Calculated properties

Calculations on a B_{Si}-V_{C} pair in 4H-SiC (4H polytype, charge 0, spin 1/2, on the hexagonal site of C and the quasi-cubic site of Si, about Cs symmetry, nucleus: C with 4 Si at 1.88 to 1.89 Å, 4.83 Å from the atom with the most spin, mean of 2 alike) with r2SCAN on HSE06 geometries yield a net spin on the atom (in its Voronoi cell) of 0.033 electrons.
With HSE06, we obtain for a Ta_{Si} center in c-Si (charge -1, spin 1, about Td symmetry, nucleus: Ta with 4 Si at 2.49 Å, part of the defect and with the most spin) a net spin on the atom (in its Voronoi cell) of 1.245 electrons, a net s spin on the atom (in its PAW sphere) of 0.221 electrons, a net p spin on the atom (in its PAW sphere) of -0.002 electrons, a net d spin on the atom (in its PAW sphere) of 0.941 electrons and a net f spin on the atom (in its PAW sphere) of -0.001 electrons.
Calculations on N on Si's site in beta-Si3N4 [P63/m] (charge -2, spin 1/2, about C1 symmetry, nucleus: Si with 4 N at 1.71 to 1.74 Å, 2.52 Å from the atom with the most spin) with DD-PBE0 on HSE06 geometries yield a net spin on the atom (in its Voronoi cell) of 0.018 electrons.
With PBEsol on HSE06 geometries, we obtain for Sn on Si's site next to interstitial O in α-quartz SiO2 [P3221] (charge +1, spin 1/2, about C1 symmetry, nucleus: Sn with 5 O at 1.88 to 2.24 Å, part of the defect, 2.2 Å from the atom with the most spin) a net spin on the atom (in its Voronoi cell) of -0.003 electrons.
Calculations on a Si_{Hf} center in polar orthorhombic HfO2 [Pca21, no. 29] (charge +1, spin 1/2, about C1 symmetry, nucleus: Hf with 7 O at 2.04 to 2.32 Å, 3.54 Å from the atom with the most spin) with PBEsol on HSE06 geometries (remark: the electron may be partly the host's own) yield a net spin on the atom (in its Voronoi cell) of -0.001 electrons.
With r2SCAN on HSE06 geometries, we obtain for a Sc_{In} center in bixbyite In2O3 (charge +1, spin 1/2, on the In site with 6 O at a mean 2.19 Å, about C1 symmetry, nucleus: Sc with 6 O at 2.06 to 2.21 Å, part of the defect, 2.19 Å from the atom with the most spin) a net spin on the atom (in its Voronoi cell) of -0.012 electrons.
With DD-PBE0 on HSE06 geometries, we obtain for F on O's site next to interstitial H in HfZrO4 [Pc] (polar orthorhombic phase, Hf and Zr in alternate (001) planes, charge +1, spin 1/2, on the O site with 1 Hf and 2 Zr at a mean 2.11 Å, about C1 symmetry, nucleus: Hf with 7 O at 2.04 to 2.27 Å, 3.22 Å from the atom with the most spin) (remark: this charge is never the stable one) a net spin on the atom (in its Voronoi cell) of 0.091 electrons.
Calculations on a V_{Ge} center in diamond-cubic Ge (at the measured lattice, charge -1, spin 1/2, about Cs symmetry, nucleus: Ge with 3 Ge at 2.49 Å, with the most spin) with HSE06 (remark: probably depends on the cell's size; sensitive to the k-mesh) yield a net spin on the atom (in its Voronoi cell) of 0.299 electrons, a net s spin on the atom (in its PAW sphere) of 0.051 electrons, a net p spin on the atom (in its PAW sphere) of 0.132 electrons and a net d spin on the atom (in its PAW sphere) of -0.001 electrons.
Calculations on a Hf_{In}-V_{Zn} pair in InGaZnO4 [P2/m, no. 10] (Ga and Zn ordered in rows, charge 0, spin 1/2, on the In site with 6 O at a mean 2.19 Å, about C1 symmetry, nucleus: In with 6 O at 2.11 to 2.24 Å, 4.75 Å from the atom with the most spin) with PBEsol on HSE06 geometries (remark: this charge is never the stable one) yield a net spin on the atom (in its Voronoi cell) of 0.000 electrons.
With DD-PBE0 on HSE06 geometries, we obtain for an Al_{Si} center in sinoite (Si2N2O) (charge +1, spin 1, about C1 symmetry, nucleus: Si with 1 O at 1.60 Å and 3 N at 1.70 to 1.77 Å, 1.77 Å from the atom with the most spin, mean of 2 alike) a net spin on the atom (in its Voronoi cell) of -0.004 electrons.